DFT results

When α-niobium(IV) oxide in I41/a, tetragonal is calculated with DD-r2SCANH with spin-orbit coupling, the theoretical E_gap is 1.42 eV. In the lab, it shows a band gap of 0.88 eV. When BiInO3 in R3c is calculated with PBEsol, the shear modulus of elasticity is 36 GPa and the Young's modulus is 96 GPa.